PBE0-D3(BJ)//ωB97X-D3(BJ) run on the gas-phase dissociative electron attachment e⁻ + CoMe(CO)3 → CoMe(CO)2⁻ + CO (remark: not checked against measurements; the double hybrid and the other functionals disagree; a ground state's spin is unsure) finished: thermochemical onset at 0 K = -0.23 eV